HfTiCu (P4/nmm), +1.5% biaxial strain parallel to (110) by DFT-HSE06 → DOS near E$_{F}$ (about ±0.2 eV) 0.343 states/eV per atom
Na$_{2}$CuSbS$_{4}$ (Amm2), -3% biaxial strain parallel to (001) by DFT-HSE06 (remark: doubtful) → DOS near E$_{F}$ (about ±0.2 eV) 0.367 states/eV per atom
Au$_{8}$Ag (I4/mmm), +0.5% uniaxial strain parallel to [110] by HISS (remark: doubtful) → DOS near E$_{F}$ (about ±0.2 eV) 0.225 states/eV per atom
LuNiIn$_{2}$ (Cmcm), -1.2% biaxial strain parallel to (001) by DFT-r2SCAN → DOS near E$_{F}$ (about ±0.2 eV) 0.400 states/eV per atom, energy difference ΔE with respect to the unstrained lattice 2.266 meV/atom, average in-plane normal stress (+ tensile, − compressive) -1.410 GPa
kotulskite (PdTe), under +2.25% shear between [1$\bar{1}$00] and [0001] by vdW-DF2 → DOS near E$_{F}$ (about ±0.2 eV) 0.517 states/eV per atom, mean magnitude of the group velocity on the Fermi surface 5.674 10⁵ m/s
Sc3CoPt2 (P4/mmm), +1.5% biaxial strain in the (001) plane, other dimensions held by DFT-PBEsol → DOS near E$_{F}$ (about ±0.2 eV) 0.599 states/eV per atom, E$_{MAE}$ (easy axis > 0) 0.023 meV/atom, E$_{MCA}$/V (easy axis positive) 0.215 MJ/m³, m$_{L}$ (most magnetic element) 0.046 Bohr magnetons, energy difference ΔE with respect to the unstrained lattice 6.915 meV/atom, average in-plane normal stress (+ tensile, − compressive) 4.467 GPa
V$_{2}$Al (I4/mmm) by rSCAN → DOS near E$_{F}$ (about ±0.2 eV) 0.833 states/eV per atom, mean magnitude of the group velocity on the Fermi surface 3.010 10⁵ m/s
NiAs-type PtSn (P6$_{3}$/mmc), +2.25% biaxial strain parallel to (11$\bar{2}$0), zero out-of-plane strain by DFT-PBEsol → DOS near E$_{F}$ (about ±0.2 eV) 0.403 states/eV per atom, mean magnitude of the group velocity on the Fermi surface 8.972 10⁵ m/s, energy difference ΔE with respect to the unstrained lattice 19.37 meV/atom, average in-plane normal stress (+ tensile, − compressive) 6.814 GPa
TaTi$_{3}$Si$_{2}$ (Fmm2) by DFT-r2SCAN → DOS near E$_{F}$ (about ±0.2 eV) 0.510 states/eV per atom
Mn$_{5}$InAl$_{4}$ (P4/mmm) by MS0 → DOS near E$_{F}$ (about ±0.2 eV) 0.426 states/eV per atom, spin polarisation near the Fermi level -35.75 %, largest atomic spin magnetic moment 2.672 Bohr magnetons
BiHfZr2N4 (P2/m) by vdW-DF3-opt1 → DOS near E$_{F}$ (about ±0.2 eV) 0.351 states/eV per atom
MnFe$_{2}$MgN (P4/mmm), +2% biaxial strain parallel to (001), zero out-of-plane strain by LDA+SOC → DOS near E$_{F}$ (about ±0.2 eV) 0.931 states/eV per atom, largest atomic spin magnetic moment 1.360 Bohr magnetons, largest absolute orbital contribution to an atom's magnetic moment 0.036 Bohr magnetons
Zr$_{4}$PbCdC$_{2}$ (P$\bar{6}$m2) by DFT-PBEsol → DOS near E$_{F}$ (about ±0.2 eV) 0.503 states/eV per atom
Hf3TiPt6 (Amm2) by DFT (LDA) → DOS near E$_{F}$ (about ±0.2 eV) 0.528 states/eV per atom
Nb$_{2}$S$_{2}$SeTe (Pm) by rVV10 → DOS near E$_{F}$ (about ±0.2 eV) 0.813 states/eV per atom
IrPt2PdSi4 (Pm), +2% biaxial strain in the (010) plane by r2SCAN+rVV10 → DOS near E$_{F}$ (about ±0.2 eV) 0.213 states/eV per atom
CTe$_{2}$ (Cmce), under an applied pressure of 3 GPa by DFT-r2SCAN → DOS near E$_{F}$ (about ±0.2 eV) 0.095 states/eV per atom
GdCr$_{2}$Ge$_{2}$ (I4/mmm) by PBEsol+U → DOS near E$_{F}$ (about ±0.2 eV) 0.499 states/eV per atom, spin polarisation near the Fermi level -13.71 %, largest atomic spin magnetic moment 6.918 Bohr magnetons
V$_{7}$Ni (I4/mmm) by BEEF-vdW → DOS near E$_{F}$ (about ±0.2 eV) 1.036 states/eV per atom
B2 RhAl (Pm$\bar{3}$m), +1.5% biaxial strain parallel to (001), zero out-of-plane strain by DFT-PBEsol → DOS near E$_{F}$ (about ±0.2 eV) 0.353 states/eV per atom, mean magnitude of the group velocity on the Fermi surface 4.864 10⁵ m/s, energy difference ΔE with respect to the unstrained lattice 8.270 meV/atom, average in-plane normal stress (+ tensile, − compressive) 6.634 GPa
Ta3W3Ti2 (Immm), at 16 GPa by SG4 → DOS near E$_{F}$ (about ±0.2 eV) 1.022 states/eV per atom
In3As2Sb (Immm), +3% biaxial strain in the (001) plane by r2SCAN+SOC → DOS near E$_{F}$ (about ±0.2 eV) 0.552 states/eV per atom
MnPtAl (P6$_{3}$/mmc) by DFT (LDA) → DOS near E$_{F}$ (about ±0.2 eV) 0.681 states/eV per atom, spin polarisation near the Fermi level -41.18 %, largest atomic spin magnetic moment 3.147 Bohr magnetons
Sb$_{2}$RuFeO$_{6}$ (Cm), -4.5% uniaxial strain parallel to [100] by DFT-PBEsol → DOS near E$_{F}$ (about ±0.2 eV) 0.641 states/eV per atom, spin polarisation near the Fermi level -38.64 %, largest atomic spin magnetic moment 3.661 Bohr magnetons, energy difference ΔE with respect to the unstrained lattice 8.515 meV/atom, uniaxial stress (tension positive) -4.584 GPa
HfRu5Si4 (P4/mmm) by SOGGA → DOS near E$_{F}$ (about ±0.2 eV) 0.257 states/eV per atom
Mg3Sc2Co2 (C2/m), on the lattice of Mg3Y2Co2 by DFT-PBEsol → DOS near E$_{F}$ (about ±0.2 eV) 0.708 states/eV per atom
WIn2OF5 (I4mm) by SOGGA11 (remark: doubtful: the average over energy may be far from the value at the Fermi level itself, and can even change the other way) → DOS near E$_{F}$ (about ±0.2 eV) 0.611 states/eV per atom
TaAu$_{2}$ (Immm) by DFT-PBEsol → DOS near E$_{F}$ (about ±0.2 eV) 0.427 states/eV per atom, mean magnitude of the group velocity on the Fermi surface 4.588 10⁵ m/s, Voigt–Reuss–Hill shear modulus 69.78 GPa, aggregate Young's modulus Y (VRH) 188.9 GPa, Poisson's ratio (Voigt–Reuss–Hill average) 0.354, longitudinal wave velocity of the polycrystalline aggregate 4.036 km s⁻¹
Sc$_{4}$PtNi$_{2}$Sn (R$\bar{3}$m) by vdW-DF-cx → DOS near E$_{F}$ (about ±0.2 eV) 0.718 states/eV per atom
Rh$_{3}$Sn$_{4}$ (R$\bar{3}$m) by DFT (LDA) → DOS near E$_{F}$ (about ±0.2 eV) 0.788 states/eV per atom
Pt2TeSe (P4/mmm) by DFT-r2SCAN → DOS near E$_{F}$ (about ±0.2 eV) 0.496 states/eV per atom, mean magnitude of the group velocity on the Fermi surface 11.20 10⁵ m/s
ScPd2Ga4 (R-3m), +1% uniaxial strain along [11-20] by DFT-HSE06 → DOS near E$_{F}$ (about ±0.2 eV) 0.268 states/eV per atom, energy difference ΔE with respect to the unstrained lattice 0.504 meV/atom, uniaxial stress (tension positive) 1.045 GPa